Crystal & Space group & Theory & Result \\
\hline
Co$_{3}$Rh & Pm$\bar{3}$m, No. 221 & DFT (r2SCAN) & bare conduction-electron plasma energy E$_{p}$ 6.95 eV; −ε$_{1}$/ε$_{2}$ at 633 nm 0.26; total solar absorptance of an opaque surface 31 %; fraction of daylight transmitted by a 10-nm-thick film 16 %; average interband ε₂ between 800 and 2500 nm 36 \\
Sr$_{2}$Pd$_{3}$GaGe$_{4}$ & P$\bar{4}$m2, No. 115 & DFT (r2SCAN) & bare conduction-electron plasma energy E$_{p}$ 4.82 eV; minimum Drude plasma frequency over polarization directions 3.16 eV; energy of the lowest-lying plasmon 13.18 eV; −ε$_{1}$/ε$_{2}$ at 633 nm 0.52; total solar absorptance of an opaque surface 37 %; fraction of daylight transmitted by a 10-nm-thick film 35 % \\
Y3Mg3IrPdCu & P-6 & DFT (r2SCAN) & bare conduction-electron plasma energy E$_{p}$ 3.23 eV; minimum Drude plasma frequency over polarization directions 2.58 eV; −ε$_{1}$/ε$_{2}$ at 633 nm 0.37; total solar absorptance of an opaque surface 36 %; fraction of daylight transmitted by a 10-nm-thick film 29 %; average interband ε₂ between 800 and 2500 nm 43 \\
ZnRh$_{3}$O$_{6}$ & Cmmm, No. 65 & DFT (r2SCAN) & bare conduction-electron plasma energy E$_{p}$ 2.39 eV; minimum Drude plasma frequency over polarization directions 1.38 eV; energy of the lowest-lying plasmon 4.47 eV; width Δ(ħω) of the transparency band above the plasmon 0.00 eV; total solar absorptance of an opaque surface 63 %; fraction of daylight transmitted by a 10-nm-thick film 68 % \\
ScZrAu6 & Pmm2 & DFT (r2SCAN) & bare conduction-electron plasma energy E$_{p}$ 4.14 eV; minimum Drude plasma frequency over polarization directions 3.74 eV; energy of the lowest-lying plasmon 11.52 eV; total solar absorptance of an opaque surface 43 %; fraction of daylight transmitted by a 10-nm-thick film 30 %; spectral width of the hyperbolic regime 0.00 eV \\
TiCoPdSn & I-4m2 & DFT (r2SCAN) & bare conduction-electron plasma energy E$_{p}$ 2.53 eV; minimum Drude plasma frequency over polarization directions 2.36 eV; energy of the lowest-lying plasmon 14.53 eV; total solar absorptance of an opaque surface 47 %; fraction of daylight transmitted by a 10-nm-thick film 22 %; spectral width of the hyperbolic regime 0.00 eV \\
BaLaIr$_{4}$Ge$_{4}$ & P4/mmm, No. 123 & DFT (r2SCAN) & bare conduction-electron plasma energy E$_{p}$ 3.33 eV; minimum Drude plasma frequency over polarization directions 2.79 eV; energy of the lowest-lying plasmon 13.56 eV; total solar absorptance of an opaque surface 51 %; fraction of daylight transmitted by a 10-nm-thick film 32 %; spectral width of the hyperbolic regime 0.20 eV \\
Sr3Pt4Ga4 & Immm & DFT (r2SCAN) & bare conduction-electron plasma energy E$_{p}$ 4.48 eV; minimum Drude plasma frequency over polarization directions 4.02 eV; energy of the lowest-lying plasmon 11.88 eV; −ε$_{1}$/ε$_{2}$ at 633 nm 0.49; total solar absorptance of an opaque surface 37 %; fraction of daylight transmitted by a 10-nm-thick film 36 % \\
Sr$_{2}$Pd$_{12}$P$_{7}$ & P$\bar{3}$, No. 147 & DFT (r2SCAN) & bare conduction-electron plasma energy E$_{p}$ 2.58 eV; minimum Drude plasma frequency over polarization directions 2.23 eV; energy of the lowest-lying plasmon 15.99 eV; −ε$_{1}$/ε$_{2}$ at 633 nm 0.36; total solar absorptance of an opaque surface 44 %; fraction of daylight transmitted by a 10-nm-thick film 34 % \\
LaRh & Pnma & DFT (r2SCAN) & bare conduction-electron plasma energy E$_{p}$ 2.66 eV; minimum Drude plasma frequency over polarization directions 2.16 eV; energy of the lowest-lying plasmon 10.54 eV; −ε$_{1}$/ε$_{2}$ at 633 nm 0.01; total solar absorptance of an opaque surface 42 %; fraction of daylight transmitted by a 10-nm-thick film 18 % \\
LaZn2Ga5 & Immm & DFT (r2SCAN) & bare conduction-electron plasma energy E$_{p}$ 5.53 eV; minimum Drude plasma frequency over polarization directions 4.07 eV; energy of the lowest-lying plasmon 13.06 eV; −ε$_{1}$/ε$_{2}$ at 633 nm 0.61; total solar absorptance of an opaque surface 27 %; fraction of daylight transmitted by a 10-nm-thick film 13 % \\
Sr2AgAu7 & P-4m2 & DFT (r2SCAN) & bare conduction-electron plasma energy E$_{p}$ 4.43 eV; minimum Drude plasma frequency over polarization directions 4.26 eV; energy of the lowest-lying plasmon 7.18 eV; −ε$_{1}$/ε$_{2}$ at 633 nm 0.50; total solar absorptance of an opaque surface 38 %; fraction of daylight transmitted by a 10-nm-thick film 44 % \\